DFT results

We ran DFT-r2SCAN on tetragonal V2PdNi3 (space group No. 123) (remark: without LO-TO splitting) and found that its maximum zone-center phonon frequency (no LO-TO splitting) is 297 cm-1.

We ran rVV10 on trigonal VSn2Se6 (space group No. 162) (remark: not the ground state; doubtful; without LO-TO splitting) and found that its maximum zone-center phonon frequency (no LO-TO splitting) is 212 cm-1.